formula	space group	case	theory	adsorption energy of whole NH3 in r2SCAN [eV]
tetragonal Y₅SiTe₄	I4/m, no. 87	(001) facet	r²SCAN	-1.04
Li2Sr3Sn5	Cmcm	(010) surface	r²SCAN	-0.62
tetragonal FeCo₄Al₃	P4/mmm, no. 123	(110) facet	r²SCAN	-0.78
gamma-nickel	-	(111) facet	r²SCAN	-0.60
tetragonal CaMgGe	P4/nmm, no. 129	(001) facet	r²SCAN	-0.75
cubic Y₃Al	Pm-3m, no. 221	(111) facet	r²SCAN	-0.91
rhombohedral KMg₂Cd₂As₃	R-3m, no. 166	(10-14) facet	r²SCAN	-1.00
tetragonal Ba₂In₇Ge	P-4m2, no. 115	(001) facet	r²SCAN	-0.63